Q: What does HSE06 on r²SCAN geometries give for an O atom (bonded to 1 In and 2 Ga; 3.97 Å from the defect) at interstitial H (charge -1; as a hydroxyl; nearest metals Zn at 2.3 Å, Zn at 2.3 Å, Zn at 2.5 Å, Zn at 2.6 Å and Zn at 2.8 Å) in amorphous In-Ga-Zn-O (In:Ga:Zn = 2:1:3) (remark: such values missed their lab check; a learned potential made the glass; metals trap two of the electrons, and in HSE06 such forms are almost never as stable as charge +1; includes a lasting rearrangement of the glass)?
A: The quadrupole coupling C_Q of ¹⁷O is 4.51 MHz.

Task: estimate the r2SCAN result for a Ga atom (neighbours O at 1.82, 1.86 and 1.92 Å; H at 1.57 Å; nearest metal Ga at 3.06 Å; 1.57 Å from the defect) at an O vacancy holding one H (charge -1; as H on metal; the missing O was bonded to 1 In and 2 Ga; nearest metals Ga at 1.8 Å, In at 2.1 Å, Ga at 2.4 Å, In at 3.0 Å and Ga at 3.6 Å) in amorphous InGaO_x (In/Ga = 1/2) (remark: such values missed their lab check; a learned potential made the glass; it may ionize in a larger cell; metals trap two of the electrons, and in HSE06 such forms are almost never as stable as charge +1).
Answer: quadrupole coupling C_Q of ⁷¹Ga 20.7 MHz and field-gradient asymmetry η 0.43

Q: What does HSE06-D3(BJ)//r²SCAN+rVV10 with a CCSD(T) cluster correction give for the etch step (*Si)2(*SiCl)SiCl + H2O(g) + H2O(g) → (*Si)2(*SiCl)Si(OH) + HCl(g) + H2O(g) (H2O replacing Cl, with a second H2O as the proton's relay) on Si(100)-(2×1), with one Cl on each dimer atom (1.18 nm² cell) (remark: r2SCAN+rVV10 missed its lab check on barriers)?
A: The activation barrier (from the start of the path) is 0.38 eV.

Task: estimate the result of a mean-field microkinetic model on r²SCAN+rVV10//rev-vdW-DF2 (worse than guessing on published processes) for thermal ALD of Mo on Mo(321) using MoO<sub>2</sub>(acac)2 followed by N<sub>2</sub>H<sub>4</sub> (doses: 10 Pa for 2 s then 100 Pa for 10 s, with 5 s purges, acac: acetylacetonate) (remark: this model missed its lab check; every site acts as a step edge in the model; the precursor already loosens a ligand as it lands; the model has no sink for the precursor's carbon, so any that stays limits growth; saturation is unsure, as dense layers rebuild the surface; no growth of Mo, with solid C favoured; that may be false, as this functional puts deposition too far uphill).
Answer: net Mo growth per cycle (200 °C) 0.00 atoms/nm², net Mo growth per cycle (300 °C) 0.00 atoms/nm² and net Mo growth per cycle (400 °C) 0.11 atoms/nm²

Q: What does r²SCAN with half a core hole give for an O atom (neighbours Ga at 1.96 Å (which has 5 O), Zn at 2.06 Å (5 O), In at 2.11 Å (5 O), In at 2.32 Å (5 O); 2.42 Å from the defect) at an O vacancy (charge +2; the missing O was bonded to 2 In, 1 Ga and 1 Zn; nearest metals In at 2.1 Å, Ga at 2.2 Å, In at 2.3 Å, Zn at 2.6 Å and In at 3.2 Å) in amorphous In-Ga-Zn-O (In:Ga:Zn = 2:3:1) (remark: such values missed their lab check; a learned potential made the glass)?
A: The shift of the onset of the O K-edge absorption (relative to the same atom without the defect) is -0.19 eV and the shift of the centroid of the O K-edge absorption (relative to the same atom without the defect) is -0.38 eV.

Q: What does rev-vdW-DF2//r²SCAN+rVV10 give for the removal of one surface atom as GeBr(g) on (2×1) Ge(100) with H on every dimer atom, one each, after 0.8 nm⁻² of the H is displaced by Br (in-plane supercell area: 1.28 nm2) (remark: not checked against measurements; an upper bound)?
A: The removal energy (at the easiest site found, with any ligands taken from the surface) is 4.47 eV.

Q: What does PBEsol on rescaled r²SCAN geometries give for an added sulfur atom in amorphous W<sub>2</sub>N (in one cell, at the highest saddle of the easiest endless path, with nearby atoms W 2.29, W 2.35, W 2.38, W 2.40, W 2.40, N 2.48, N 2.59 Å away, without zero-point energy) (remark: not checked against measurements; the glass itself settled at a saddle, which makes this unsure; a cell of the glass isn't fully settled; the settled glass's own saddles weren't calculated, which makes the barrier unsure; for H in metallic glasses such barriers are mostly above the measured ones; a learned potential made the glass)?
A: The activation energy of permeation (per atom, from triplet S2 gas) is 2.04 eV.

Q: What does rev-vdW-DF2 give for the band of the Co-C stretch of C bonded to Co, O and three Rh (mixed with the symmetric Rh-C stretch of C bonded to Co, O and three Rh; the higher in wavenumber of 2 such; one mode per cell) at the reacting site after the step CoCp(CO)2 → Co(C5H5)(CO)* + CO* on bare rhodium (111) substrate (slab model with a cell area of 1.0 nm²) (remark: not checked against measurements; the product may have lower forms)?
A: The infrared intensity (per cell, field normal to the surface) is 10 km/mol.

Q: What does HISS give for an O-vacancy defect near the Hf<sub>0.5</sub>Zr<sub>0.5</sub>O<sub>2</sub>(100) (orthorhombic)/Al<sub>2</sub>O<sub>3</sub> (amorphous) interface (0.1 Å into the orthorhombic Hf0.5Zr0.5O2 from interface 2, at a site bonded to 1 Al + 1 Hf + 1 Zr) (remark: one site in one model; the same calculation in HSE06 missed its lab check)?
A: The effective correlation energy U (charge +1) is -0.59 eV.

Task: estimate the r2SCAN result for an O vacancy in amorphous Sn-Zn oxide (Sn:Zn = 2:1) (remark: a learned potential made the glass; not checked against measurements; the RPA puts such levels lower in energy; some of its traps are shallow in r2SCAN, and may ionise in a larger cell).
Answer: standard deviation over sites of the transition level (+2/0) 0.46 eV, standard deviation over sites of the transition level (+2/0, after any downhill hop at each charge) 0.44 eV and standard deviation over sites of the transition level (+2/0, with both charges kept at one site) 0.24 eV

Q: What does rev-vdW-DF2 give for the band of the O-H stretch of OH bonded to Ga (the higher in wavenumber of 2 such; one mode per cell) at the reacting site after the step O-GaMe2* + H2O → O-GaMe(OH)* + CH4 (earlier: GaMe3 binds at O-H and loses Me as CH4) on a-InGaZnO<sub>4</sub> surface at a coverage of 6.9 OH/nm² (slab model with a cell area of 1.2 nm²) (remark: such values missed their lab check in r2SCAN+rVV10; one small patch, and a learned potential made the glass; the product may have lower forms)?
A: The harmonic wavenumber is 3666 cm-1.

Q: What does DD-PBE0 on HSE06 geometries give for Cl on C's site next to Mg on Si's site in 4H-SiC (P63mc) (4H polytype, charge 0, spin 1/2, on the hexagonal site of C and the quasi-cubic site of Si, about C1 symmetry, nucleus: Mg with 3 C at 2.02 to 2.03 Å and 1 Cl at 2.32 Å, part of the defect, 3.87 Å from the atom with the most spin) (remark: the isotropic part lacks core polarization)?
A: The isotropic ²⁵Mg hyperfine coupling a is 0.04 MHz and the axial ²⁵Mg hyperfine coupling b (A∥ = a + 2b) is -0.07 MHz.